According to HSE, a Si atom (bonded to 4 N at 1.69 to 1.79 Å; 2.8 Å from the defect's centre; 3.1 Å into the amorphous Si3N4 from the interface) at interstitial H (charge +1; 4.2 Å into the amorphous Si3N4 from the interface) in a stack of Si3N4 on Si(001) (remark: one small model of the interface) has a ground-state Si partial charge from intrinsic atomic orbitals of 1.47 e.
At the HSE level, a Si atom (bonded to 4 C at 1.84 to 1.92 Å; bonded to the added C; 5.7 Å into the 4H-SiC from the interface at the Si face (0001) of 4H-SiC) at interstitial C (charge +2; 6.8 Å into the 4H-SiC from the interface at the Si face (0001) of 4H-SiC) in a stack of SiO$_2$ on the basal planes of 4H-SiC (remark: one small model of the interface) shows a ground-state Si partial charge from intrinsic atomic orbitals of 1.11 e.
At the HSE level, a Si atom (bonded to 2 Si at 2.38 Å and 1 Ge at 2.56 Å; 2.0 Å from the defect's centre; 0.7 Å into the Si from the interface) at a Si vacancy (charge -1; spin moment 1 μB; 0.7 Å into the Si0.5Ge0.5 from the interface) in a stack of coherently strained Si$_{0.5}$Ge$_{0.5}$ on (001) silicon (remark: one small model of the interface) shows a ground-state Si partial charge from intrinsic atomic orbitals of 0.05 e.
According to HSE, a Si atom (bonded to 1 O at 1.61 Å and 2 Si at 2.27 to 2.29 Å; 0.0 Å from the defect's centre; 1.0 Å into the Si from the interface) at a Si dangling bond (backed by two Si and one O) (charge +1; 1.0 Å into the Si from the interface) in a stack of HfSiO$_4$/Si(001) interface (remark: one small model of the interface) has a ground-state Si partial charge from intrinsic atomic orbitals of 0.82 e.
At the HSE level, a Si atom (bonded to 2 O at 1.64 Å, 1 N at 1.68 Å and 1 Si at 2.29 Å; bonded to the added N; 0.6 Å into the Si from the interface) at a regular Si-Si bond with added NH (charge 0; 1.2 Å into the Si from the interface) in a stack of Si(001) with an overlayer of SiO$_2$ (model 3) (remark: one small model of the interface) shows a ground-state Si partial charge from intrinsic atomic orbitals of 1.38 e.
At the HSE level, an added Si atom (bonded to 4 N at 1.72 to 1.97 Å; 1.6 Å into the Al0.25Ga0.75N from the interface at the metal face (0001) of Al0.25Ga0.75N) at a Ga dangling bond (backed by three N) with Si in place of the Ga (charge +2; 1.6 Å into the Al0.25Ga0.75N from the interface at the metal face (0001) of Al0.25Ga0.75N) in a stack of SiO$_2$/Al$_{0.25}$Ga$_{0.75}$N (polar faces) (remark: one small model of the interface) shows a ground-state Si partial charge from intrinsic atomic orbitals of 1.49 e.
At the HSE level, a Si atom (bonded to 4 O at 1.58 to 1.72 Å; 4.2 Å from the defect's centre; 0.9 Å into the amorphous SiO2 from the interface) at interstitial H (charge +1; 0.9 Å into the amorphous SiO2 from the interface) in a stack of amorphous HfO$_2$ film on amorphous SiO$_2$ (remark: one small model of the interface) shows a ground-state Si partial charge from intrinsic atomic orbitals of 1.75 e.
According to HSE, an added Si atom (bonded to 1 O at 1.64 Å and 2 As at 2.39 to 2.52 Å; 0.5 Å into the In0.5Ga0.5As from the interface) at a Ga dangling bond (backed by two As and one O) with Si in place of the Ga (charge +1; spin moment 1 μB; 0.5 Å into the In0.5Ga0.5As from the interface) in a stack of Al2O3 on cation-terminated In0.5Ga0.5As(001) (remark: one small model of the interface; the alloy is an ordered stand-in; the defect has rebonded away from its first site) has a ground-state Si partial charge from intrinsic atomic orbitals of 0.73 e.
According to HSE, a Si atom (bonded to 3 N at 1.75 to 1.85 Å and 2 Si at 2.28 to 2.47 Å; 1.3 Å from the defect's centre; 4.7 Å into the amorphous Si3N4 from the interface at the N face (000-1) of GaN) at an N vacancy (charge -1; 5.3 Å into the amorphous Si3N4 from the interface at the N face (000-1) of GaN) in a stack of Si$_3$N$_4$/GaN (polar faces) (remark: one small model of the interface) has a ground-state Si partial charge from intrinsic atomic orbitals of 0.90 e.
At the HSE level, a Si atom (bonded to 2 O at 1.61 to 1.68 Å, 1 N at 1.80 Å and 1 Si at 2.48 Å; 1.4 Å from the defect's centre; 0.8 Å into the amorphous SiO2 from the interface) at an O vacancy (charge 0; 1.4 Å into the amorphous SiO2 from the interface) in a stack of SiO2 on GaN(1-100) (remark: one small model of the interface) shows a ground-state Si partial charge from intrinsic atomic orbitals of 1.26 e.